Calculated properties

Within rVV10, C12H4F4Cl2Se2 (P-1) (-1.5% [010] uniaxial strain, lateral dimensions fixed) is found to have an elastic strain energy of 0.865 meV per atom and a uniaxial stress (tension positive) of -1.447 GPa.
Ti4N3SO (Cm) (-0.8% biaxial strain in the (001) plane) was studied in PET-OMat-S (machine-learned potential), where its elastic strain energy equals 1.773 meV per atom and its mean biaxial stress (tension positive) equals -3.013 GPa.
Ca2AsI (P3m1) (+3.38% [0001]/[1-100] shear strain) was studied in r²SCAN, where its elastic strain energy equals -0.025 meV per atom and its shear stress equals -0.006 GPa.
Co3Ni4 (I4/mmm) (+2.4% [001] uniaxial strain, lateral dimensions fixed) was studied in PET-OMat-S (machine-learned potential), where its elastic strain energy equals 5.130 meV per atom and its uniaxial stress (tension positive) equals 6.232 GPa.
Within PBEsol, Sn3SeTe2 (P-3m1) (ε_[0001] = +0.5%, uniaxial) is found to have an elastic strain energy of 0.103 meV per atom and a uniaxial stress (tension positive) of 0.232 GPa.
ordered Sn0.8Ge0.2Te (I4) (under biaxial strain of +2% in the (001) plane) was studied in PBEsol, where its elastic strain energy equals 9.315 meV per atom and its mean biaxial stress (tension positive) equals 2.478 GPa.
BaRh3Zn2 (P6/mmm) (-3.6% biaxial strain in the (0001) plane) was studied in r²SCAN, where its elastic strain energy equals 32.60 meV per atom and its mean biaxial stress (tension positive) equals -8.616 GPa.
ordered InP0.4As0.6 (I-4m2) (+1.6% biaxial (110) strain at constant perpendicular cell length) was studied in PBEsol, where its elastic strain energy equals 5.369 meV per atom and its mean biaxial stress (tension positive) equals 1.949 GPa.
Within r²SCAN, Sr3Al3Si2SbO14 (P321) (under biaxial strain of +0.75% in the (0001) plane) is found to have an elastic strain energy of 0.662 meV per atom and a mean biaxial stress (tension positive) of 1.357 GPa.
Within LDA, Mo4SeTe7 (P3m1) (-3.6% biaxial strain in the (0001) plane) is found to have an elastic strain energy of 36.80 meV per atom and a mean biaxial stress (tension positive) of -7.334 GPa.
Within EAM (force field), Co3Pt2 (P-3m1) (+1.5% biaxial (0001) strain at constant perpendicular cell length) is found to have an elastic strain energy of 8.675 meV per atom and a mean biaxial stress (tension positive) of 6.995 GPa.
Within GFN1-xTB (tight binding), Si2C3 (Imma) (under biaxial strain of +0.8% in the (010) plane) is found to have an elastic strain energy of 3.179 meV per atom and a mean biaxial stress (tension positive) of 5.527 GPa.
Within rigid-ion Morse (force field), Ba5SrTi4O14 (Amm2) (ε_[001] = -0.5%, uniaxial) is found to have an elastic strain energy of 0.139 meV per atom and a uniaxial stress (tension positive) of -0.662 GPa.
MgCdZn4O6 (P3) (under biaxial strain of -3% in the (0001) plane) was studied in PBEsol, where its elastic strain energy equals 14.02 meV per atom and its mean biaxial stress (tension positive) equals -5.953 GPa.
β-Li3TaO4 (ε_[001] = -1%, uniaxial) was studied in PBEsol, where its elastic strain energy equals 0.576 meV per atom and its uniaxial stress (tension positive) equals -1.704 GPa.
Within SevenNet-l3i5 (machine-learned potential), Ti2CoCuAl4 (R-3m) (under biaxial strain of +1% in the (11-20) plane) is found to have an elastic strain energy of 1.213 meV per atom and a mean biaxial stress (tension positive) of 1.346 GPa.
BaMg2Si2O7 (C2/c) (ε_[100] = -2%, uniaxial) was studied in r2SCAN+D3(BJ)-ATM+SOC, where its elastic strain energy equals 1.354 meV per atom and its uniaxial stress (tension positive) equals -1.708 GPa.
RbYbSe2 (R-3m) (+1% biaxial (0001) strain at constant perpendicular cell length) was studied in MACE-MPA-0 (machine-learned potential) (remark: doubtful: it relaxed to a cell whose proportions differ from the given one's by over 8%), where its elastic strain energy equals 1.193 meV per atom and its mean biaxial stress (tension positive) equals 0.562 GPa.
Within PET-OMAD-S (machine-learned potential), Cd3MgZn2Se5Te (Cm) (+0.75% [100]/[010] shear strain) is found to have an elastic strain energy of 0.072 meV per atom and a shear stress of 0.101 GPa.
Within PET-MAD-S 1.6 (machine-learned potential), In2S3 (R-3c) (+3.6% [11-20]/[1-100] shear strain) is found to have an elastic strain energy of 2.383 meV per atom and a shear stress of 0.973 GPa.
Nb4Mn3Fe (Pmmm) (under biaxial strain of -0.8% in the (010) plane) was studied in PET-OMat-S (machine-learned potential), where its elastic strain energy equals 1.840 meV per atom and its mean biaxial stress (tension positive) equals -2.520 GPa.
Within r²SCAN, 4H-Ag (P63/mmc) (-1% uniaxial strain along [0001]) (remark: doubtful: the k-mesh, or the interpolation on it, may be too coarse) is found to have an elastic strain energy of 0.602 meV per atom and a uniaxial stress (tension positive) of -1.332 GPa.
Cd3Hg2S3Te2 (I-4m2) (ε_[001] = -1.2%, uniaxial) was studied in r²SCAN, where its elastic strain energy equals 0.327 meV per atom and its uniaxial stress (tension positive) equals -0.258 GPa.
Within EAM (force field), Ta3W2Mo3 (Imm2) (+1% biaxial strain in the (010) plane, other dimensions held) is found to have an elastic strain energy of 5.618 meV per atom and a mean biaxial stress (tension positive) of 5.325 GPa.
Hg2Be2SeTe3 (P3m1) (+2.4% biaxial strain in the (10-10) plane, other dimensions held) was studied in r²SCAN, where its elastic strain energy equals 11.35 meV per atom and its mean biaxial stress (tension positive) equals 2.649 GPa.
Mn3P (I-4) (+0.8% uniaxial strain along [001]) was studied in SevenNet-l3i5 (machine-learned potential), where its elastic strain energy equals 0.272 meV per atom and its uniaxial stress (tension positive) equals 0.986 GPa.
Within PET-OMat-S (machine-learned potential), LuNiO3 (Pnma) (+4.5% [010]/[100] shear strain) is found to have an elastic strain energy of 6.421 meV per atom and a shear stress of 4.315 GPa.
Within PET-MAD-S 1.6 (machine-learned potential), In2TiF6 (P-3m1) (+2.4% uniaxial strain along [1-100], other dimensions held) is found to have an elastic strain energy of 1.517 meV per atom and a uniaxial stress (tension positive) of 1.125 GPa.
Within PBEsol, weberite-type Ag2Te2O7 (under biaxial strain of +1.5% in the (001) plane) is found to have an elastic strain energy of 3.473 meV per atom and a mean biaxial stress (tension positive) of 3.101 GPa.
Within PBEsol, cubic SnTe (+1.5% [111] uniaxial strain, lateral dimensions fixed) is found to have an elastic strain energy of 1.251 meV per atom and a uniaxial stress (tension positive) of 1.006 GPa.
Zr6CN4O (C2) (-3% biaxial strain in the (001) plane) was studied in PET-OMat-S (machine-learned potential), where its elastic strain energy equals 28.07 meV per atom and its mean biaxial stress (tension positive) equals -12.71 GPa.
Within MACE-MPA-0 (machine-learned potential), BaVNiP2 (I-4m2) (under biaxial strain of +2% in the (001) plane) is found to have an elastic strain energy of 5.485 meV per atom and a mean biaxial stress (tension positive) of 2.169 GPa.